{"compound": "C2 Ge5 Si9", "space_group": "No. 25", "system": "neutral missing germanium atom (next to 2 C and 2 Si), 32-atom cell", "method": "r2SCAN meta-GGA", "average outward displacement of the defect's nearest neighbors [Å]": -0.063, "maximum host-atom displacement Δr_max [Å]": 0.464}
{"compound": "Ag1 Bi2 Cl1 Se3 (010)", "space_group": "No. 11", "system": "10.2 Å film", "method": "HSE06 hybrid DFT", "computed VBM–CBM gap [eV]": 1.7}
{"compound": "Ga2Al3N5", "space_group": "R3m", "system": "neutral N vacancy (site 3 of 5), 40-atom cell", "method": "GGA-PBEsol", "remark": "doubtful", "total spin magnetic moment of the cell [μB]": 0.125, "maximum local spin moment [μB]": 0.008}
{"compound": "TiCo2Al5", "space_group": "P2/m", "method": "GGA-PBEsol", "volume [Å³ per atom]": 14}
{"compound": "Ba2 Se1 Te1 (100)", "space_group": "No. 59", "system": "11.9 Å film", "method": "SCAN", "conduction band minimum below the vacuum level [eV]": 2.3}
{"compound": "HfZr2NbN4", "space_group": "P4/mmm", "system": "(110) surface, 11.2 Å film", "method": "HSE03", "D(E) averaged from about 0.2 eV below to about 0.2 eV above EF [states/eV per atom]": 0.294}
{"compound": "Bi2O2Te", "space_group": "I4/mmm", "system": "Sb substituting for Bi, 5.56% Sb", "method": "GGA-PBEsol", "D(E) averaged from about 0.4 eV below to about 0.4 eV above EF [states/eV per atom]": 0.073}
{"compound": "EuAl2Ge2", "space_group": "P-3m1", "system": "(11-20) surface, 6.3 Å film", "method": "r2SCAN meta-GGA", "work function φ [eV]": 3.9}
{"compound": "TaNbMo6", "space_group": "P4/mmm", "system": "Hf substituting for Nb, 1 in 4", "method": "mBEEF", "remark": "doubtful: it includes the strain energy of another functional's geometry", "energy of substitution [eV]": 0.2}
{"compound": "Hf2TiTe6", "system": "neutral Ti-on-Te antisite (next to 3 Hf) in a sheet, 27-atom cell", "method": "HSEsol", "D(E) averaged from about 0.4 eV below to about 0.4 eV above EF [states/eV per atom]": 0.410}
{"compound": "Cl2 H4 Mn1 S2", "space_group": "No. 12", "method": "SCAN", "net magnetization [μ_B/atom]": 0.6}
{"compound": "Ag2 Al6 Ga1", "space_group": "No. 12", "system": "neutral interstitial neon, 27-atom cell, from the pure elements", "method": "PET-OMat-S (machine-learned potential)", "remark": "doubtful: the cell, or its vacuum, may be too small for this result", "defect formation energy [eV]": 3.1}
{"compound": "Ba2 La4 O2 Sb3 (101)", "space_group": "No. 139", "system": "14.5 Å film", "method": "WC", "surface formation energy [J/m2]": 0.9}
{"compound": "Al2 Ga4 P3 Sb3", "space_group": "No. 6", "system": "neutral aluminum-on-gallium antisite defect (next to 3 P and 1 Sb), 24-atom cell, from the pure elements", "method": "SOGGA", "defect formation energy [eV]": -0.2}
{"compound": "Nb3 Ta10", "space_group": "No. 2", "method": "r2SCAN meta-GGA", "length of lattice vector a [Å]": 5.477, "lattice parameter b [Å]": 5.490, "lattice parameter c [Å]": 8.082, "mass density [g cm⁻³]": 14.78, "avg. NN distance rNN [Å]": 2.840, "minimum interatomic distance [Å]": 2.819}
{"compound": "Pt3 Ti1", "system": "(100) film, about 8 Å thick, with Ni for the outermost Pt", "method": "GGA-PBEsol", "work function φ [eV]": 4.2}
{"compound": "L12 CrPt3", "space_group": "Pm-3m", "system": "Ru substituting for Cr, 1 in 8", "method": "HSE12s", "D(E) averaged from about 0.4 eV below to about 0.4 eV above EF [states/eV per atom]": 0.507, "electron spin polarization in an energy window around EF [%]": 18.02, "maximum local spin moment [μB]": 3.843}
{"compound": "Hf1 N4 Ti4", "space_group": "No. 87", "method": "r2SCAN+SOC", "D(E) averaged from about 0.4 eV below to about 0.4 eV above EF [states/eV per atom]": 0.449}
{"compound": "Mg3Nb6O11", "space_group": "P-3m1", "system": "As substituting for O (next to 1 Mg and 3 Nb), 1 in 22", "method": "GGA-PBEsol", "energy of substitution [eV]": 5.8}
{"compound": "Ge1 Si1 Sn2", "space_group": "No. 164", "method": "r2SCAN meta-GGA", "heat of formation [eV atom⁻¹]": 0.2}
{"compound": "Cd2 F8 Si1", "space_group": "No. 12", "method": "PET-MAD-S 1.6+D3(BJ) (machine-learned potential)", "volume [Å³ per atom]": 12}
{"compound": "Al2 Mg1 S3 Se1", "space_group": "No. 8", "method": "TM", "mixing enthalpy with respect to I-42m MgAl2Se4 and I-42m MgAl2S4 [meV atom⁻¹]": 3.887}
{"compound": "La1 Ni1 O3", "space_group": "No. 167", "system": "tellurium on the nickel site, 25% Te", "method": "SOGGA", "remark": "doubtful", "D(E) averaged from about 0.4 eV below to about 0.4 eV above EF [states/eV per atom]": 0.189, "electron spin polarization in an energy window around EF [%]": -31.98, "total spin magnetic moment of the cell [μB]": 2, "maximum local spin moment [μB]": 1.283}
{"compound": "MgTl2CoF6", "space_group": "Fm-3m", "system": "Pb substituting for Tl, 1 in 6", "method": "GGA-PBEsol", "length of lattice vector a [Å]": 8.182, "average distance from the impurity site to the 12 nearest atoms [Å]": 2.767, "ΔV_atom/V_atom [%]": 0.179}
{"compound": "Ca1 Ge3 Rh1", "space_group": "No. 107", "system": "zirconium on the calcium site, 1 in 5", "method": "rMS-RPBEl", "D(E) averaged from about 0.4 eV below to about 0.4 eV above EF [states/eV per atom]": 0.316}
{"compound": "Ce1 Ge1 Ti1 (100)", "space_group": "No. 129", "system": "10.0 Å film", "method": "DFT-LDA", "net magnetization [μ_B/atom]": 0.2}
{"compound": "C2 Ge3", "space_group": "No. 44", "method": "r2SCAN meta-GGA", "volume [Å³ per atom]": 14}
{"compound": "Au8 V1 (001)", "space_group": "No. 139", "system": "6.0 Å film", "method": "HSE06 hybrid DFT", "remark": "not the ground state", "computed VBM–CBM gap [eV]": 0.0}
{"compound": "Mn2NiAl3", "space_group": "P4/mmm", "system": "(110) surface, 7.8 Å film", "method": "DFT-LDA", "work function φ [eV]": 4.5}
{"compound": "O7 P2 V1", "space_group": "No. 1", "method": "r2SCAN+rVV10", "maximum local spin moment [μB]": 0.784}
{"compound": "Ga1 Te1 Y2", "space_group": "No. 166", "method": "PET-OMAD-S (machine-learned potential)", "remark": "without LO-TO splitting", "highest Γ-point phonon frequency [cm⁻¹]": 191}
{"compound": "CsAcS2", "space_group": "R3m", "method": "HSE06 hybrid DFT", "length of lattice vector a [Å]": 4.449, "lattice parameter c [Å]": 24.64, "mass density [g cm⁻³]": 5.003, "avg. NN distance rNN [Å]": 3.148, "minimum interatomic distance [Å]": 3.008}